Calculated properties

crystal	space group	method	remark	energy of mixing from RbKMg2Bi2 and RbKMg2Sb2 in the P4mm structure [meV/atom]
Rb2K2Mg4BiSb3	No. 107	r²SCAN+rVV10	doubtful: it includes the strain energy of another functional's geometry	0.900